Simulation summary

a learned potential, in random cells that it relaxed and DFT didn't run on sulvanite-type copper vanadium selenide, pair: Cu V finished: ordering energy by a learned potential, in cells that it relaxed and DFT didn't = 195 meV per atom
a learned potential, in random cells that it relaxed and DFT didn't run on ScHf5N4 (C2/m), pair: Hf Sc finished: ordering energy by a learned potential, in cells that it relaxed and DFT didn't = 16 meV per atom
a learned potential, in random cells that it relaxed and DFT didn't run on PtSnSe (P213), pair: Se Sn finished: ordering energy by a learned potential, in cells that it relaxed and DFT didn't = 207 meV per atom
a learned potential, in random cells that it relaxed and DFT didn't run on Zn2TaN3 (Cmc21), pair: Ta Zn finished: ordering energy by a learned potential, in cells that it relaxed and DFT didn't = 115 meV per atom